First-principles data

r2SCAN gives NbNiZn₂ (I4/mmm, no. 139) a V/N of 14.0 Å^3/atom.

r2SCAN gives Pu₂MnSi₂ (C2/m, no. 12) a V/N of 20.3 Å^3/atom.

r2SCAN+U gives BaFe₂AmO₅ (P4/mmm, no. 123) a V/N of 13.3 Å^3/atom.

r2SCAN gives CaYMgIn (F4̄3m, no. 216) a V/N of 27.6 Å^3/atom.

r2SCAN+U predicts that InPuSnCl6 (P42nm) has a V/N of 33.8 Å^3/atom.

r2SCAN+rVV10 predicts that Y₆CoI₁₀ (P1̄, no. 2) has a V/N of 36.1 Å^3/atom.

r2SCAN+rVV10 gives Cs3Na3CdCl8 (R-3m) a V/N of 30.7 Å^3/atom.

r2SCAN gives MgPd₆Au₂ (C2/m, no. 12) a V/N of 15.6 Å^3/atom.

r2SCAN predicts that TmRu₂Si₂ (I4/mmm, no. 139) has a V/N of 16.2 Å^3/atom.

r2SCAN+rVV10 predicts that C10H8N6O7 (P-1) has a V/N of 9.7 Å^3/atom.

r2SCAN predicts that Ti4Ni2P3 (Amm2) has a V/N of 13.1 Å^3/atom.

r2SCAN gives Pd₃Cu₃Zn₂ (Pmmm, no. 47) a V/N of 13.2 Å^3/atom.